Simulation summary

compound & space group & system & method & remark & energy of substitution [eV] \\
\hline
Al$_3$Ti$_8$ & C2/m & In$_{Al}$ defect (next to 12 Ti), site fraction 1/9 & GGA-PBEsol & - & 0.35 \\
TiTaCN & R3m & B substituting for C, 1 in 7 & GGA-PBEsol & - & 0.57 \\
ordered In$_{0.5}$Ga$_{0.5}$Se$_{0.125}$Te$_{0.875}$ & Pm & Al$_{Ga}$ defect (site 2 of 4), site fraction 1/8 & rVV10 & - & -0.12 \\
Hf4C2SbAs & P-6m2 & Zr substituting for Hf (site 1 of 2), 1 in 16 & r2SCAN+SOC & - & -0.08 \\
NiCa$_4$ & R-3m & Co$_{Ni}$ defect, site fraction 1/7 & SevenNet-0 (machine-learned potential) & - & 0.91 \\
ordered In$_{0.4}$Ga$_{0.6}$Sb & F222 & Hg$_{Ga}$ defect (site 2 of 2), site fraction 1/9 & GGA-PBEsol & - & 0.66 \\
ordered Hf$_{0.4}$Zr$_{0.6}$C & C2/m & O$_{C}$ defect (next to 4 Hf and 2 Zr), site fraction 1/15 & GGA-PBEsol & - & -4.29 \\
ordered InP$_{0.375}$As$_{0.625}$ & P3m1 & Al$_{In}$ defect (site 3 of 8), site fraction 1/24 & MS1 & doubtful: it includes the strain energy of another functional's geometry & -0.70 \\
ZnNi$_2$Co & I4/mmm & Pt$_{Co}$ defect, site fraction 1/8 & GGA-PBEsol & - & -0.50 \\
TlSe-type In$_{0.5}$Ga$_{0.5}$Te & I4/mcm & Ta$_{In}$ defect, site fraction 1/8 & vdW-DF2 & doubtful: it includes the strain energy of another functional's geometry & 4.32 \\
Cu$_3$Ag$_2$ & P4/nmm & Zn$_{Ag}$ defect (13-fold site), site fraction 1/16 & GGA-PBEsol & - & -0.32 \\
HfK$_2$PoO$_6$ & Fm-3m & Ta$_{Hf}$ defect, site fraction 1/4 & PET-MAD-S 1.6 (machine-learned potential) & - & 0.17 \\
SnCdPAs & I2$_1$2$_1$2$_1$ & Ge$_{As}$ defect, site fraction 1/10 & HSE & - & 1.55 \\
Ag$_3$SF$_2$ & C2/m & Br$_{S}$ defect, site fraction 1/5 & r²SCAN & doubtful: it includes the strain energy of another functional's geometry & -0.46 \\
ordered Hf$_{0.5}$Ti$_{0.5}$As$_{0.5}$P$_{0.5}$ & P-6m2 & Na$_{Hf}$ defect, site fraction 1/8 & GGA-PBEsol & - & 2.91 \\
ordered Sn$_{0.5}$Ge$_{0.5}$S$_{0.75}$Se$_{1.25}$ & P3m1 & Al$_{Sn}$ defect (next to 6 Se), site fraction 1/6 & r²SCAN & doubtful: it includes the strain energy of another functional's geometry & -0.76 \\